Calculations on an yttrium–oxygen defect pair (YAl–ON) in 2H-AlN (charge 0, spin 1/2, about C1 symmetry, nucleus: Al with 3 N at 1.90 to 1.92 Å and 1 O at 2.01 Å, with the most spin) with hybrid DFT (HSE06) (remark: this charge is never the stable one; the isotropic part lacks core polarization) yield an isotropic ²⁷Al hyperfine coupling a of 225 MHz and an axial ²⁷Al hyperfine coupling b (A∥ = a + 2b) of 20.4 MHz.